With r²SCAN, we obtain for diffusion of the interstitial Cu along the Σ13 (510)[001] symmetric tilt grain boundary in rock-salt TiN (remark: not checked against measurements) a segregation energy referenced to the identical defect in bulk TiN (negative values favor segregation) of -7.45 eV.